formula & symmetry & case & functional & conduction-band effective mass [m0] \\
\hline
Bi2WO6 & C2/m & -4.5% uniaxial strain along [010], other dimensions held & AK13 & 1.50 \\